{"formula": "Pb₄Zr₃TiO₁₂", "sg": "Pm", "xc": "HSE06", "total magnetic moment per atom [μB/atom]": 0.0}
{"formula": "Al₃GeTe₂", "sg": "P3m1", "xc": "r2SCAN", "total magnetic moment per atom [μB/atom]": 0.0}
{"formula": "CrFe₃As₄", "sg": "P4̄2m", "xc": "r2SCAN", "remark": "the magnetic order is undecided", "total magnetic moment per atom [μB/atom]": 0.8}
{"formula": "NiHfF₇", "sg": "P2/c", "xc": "r²SCAN+rVV10", "total magnetic moment per atom [μB/atom]": 0.0}
{"formula": "Ta₄WSi₃", "sg": "I4/mcm", "xc": "r2SCAN", "total magnetic moment per atom [μB/atom]": 0.0}
{"formula": "Hf₃Cu₄Sn₄", "sg": "Cm", "xc": "r2SCAN", "total magnetic moment per atom [μB/atom]": 0.0}
{"formula": "wolframite-type GaNbO₄", "xc": "HSE06", "total magnetic moment per atom [μB/atom]": 0.0}
{"formula": "LaBiOS₂", "sg": "P4/nmm", "xc": "r²SCAN+rVV10", "total magnetic moment per atom [μB/atom]": 0.0}
{"formula": "CaMgPO₃N", "sg": "Pnma", "xc": "r2SCAN", "total magnetic moment per atom [μB/atom]": 0.0}
{"formula": "SrMg₂B₃₀C₆N₂₄", "sg": "P3̄", "xc": "r2SCAN", "total magnetic moment per atom [μB/atom]": 0.0}
{"formula": "Ac₂Pd₆Si", "sg": "P4mm", "xc": "r2SCAN", "total magnetic moment per atom [μB/atom]": 0.0}
{"formula": "CaV₄O₉", "sg": "P4/n", "xc": "r²SCAN+U", "remark": "the magnetic order is undecided", "total magnetic moment per atom [μB/atom]": 0.0}
{"formula": "Ti₃Al₇Ge₂", "sg": "C2/m", "xc": "r2SCAN", "total magnetic moment per atom [μB/atom]": 0.0}
{"formula": "MnAl₂Ge", "sg": "Cmcm", "xc": "r2SCAN", "total magnetic moment per atom [μB/atom]": 0.0}
{"formula": "Mg3ZnO4", "sg": "R-3m", "xc": "r²SCAN+rVV10", "total magnetic moment per atom [μB/atom]": 0.0}
{"formula": "Fe₂O₃", "sg": "C2/m", "xc": "r²SCAN+U", "total magnetic moment per atom [μB/atom]": 0.0, "experimental value": "Fe2O3 (γ (cubic, spinel type), Fd-3m): saturation moment per atom = 0.478 μB (at saturation)"}
{"formula": "CsRbCa2HfNb2O10", "sg": "P21", "xc": "r2SCAN", "total magnetic moment per atom [μB/atom]": 0.0}
{"formula": "Ag₂ZnSnTe₂S₂", "sg": "Fmm2", "xc": "r²SCAN+rVV10", "total magnetic moment per atom [μB/atom]": 0.0}
{"formula": "Al₂S₃", "sg": "Cc", "xc": "r2SCAN", "total magnetic moment per atom [μB/atom]": 0.0}
{"formula": "LiSrAl2N3", "sg": "P63/mmc", "xc": "r2SCAN", "total magnetic moment per atom [μB/atom]": 0.0}
{"formula": "RbHf2Zr2N5", "sg": "R-3m", "xc": "r2SCAN", "total magnetic moment per atom [μB/atom]": 0.0}
{"formula": "Be₂SnSiP₄", "sg": "I4̄", "xc": "HSE06", "total magnetic moment per atom [μB/atom]": 0.0}
{"formula": "SnSi9", "sg": "I-4m2", "xc": "r²SCAN+rVV10", "total magnetic moment per atom [μB/atom]": 0.0}
{"formula": "Ni₃Al₄O₉", "sg": "P1̄", "xc": "r2SCAN", "total magnetic moment per atom [μB/atom]": 0.0}
{"formula": "Ba₃Pd₂", "sg": "P6₃/mmc", "xc": "PBEsol", "total magnetic moment per atom [μB/atom]": 0.0}
{"formula": "Pb4O3Br2", "sg": "Pbam", "xc": "HSE06+D3", "total magnetic moment per atom [μB/atom]": 0.0}
{"formula": "Ti₄Co₄SnSb₃H", "sg": "Cm", "xc": "r2SCAN", "total magnetic moment per atom [μB/atom]": 0.0}
{"formula": "FeCoB8", "sg": "Pmn21", "xc": "r2SCAN", "total magnetic moment per atom [μB/atom]": 0.2}
{"formula": "NaWO₃", "sg": "Cmcm", "xc": "r2SCAN", "total magnetic moment per atom [μB/atom]": 0.0}
{"formula": "RbCuS₂", "sg": "Cmcm", "xc": "r2SCAN", "total magnetic moment per atom [μB/atom]": 0.0}
{"formula": "LuWO₅", "sg": "C2/c", "xc": "HSE06", "remark": "the magnetic order is undecided", "total magnetic moment per atom [μB/atom]": 0.1}
{"formula": "SrCd₂Sb₂", "sg": "P3̄m1", "xc": "r²SCAN+rVV10", "total magnetic moment per atom [μB/atom]": 0.0}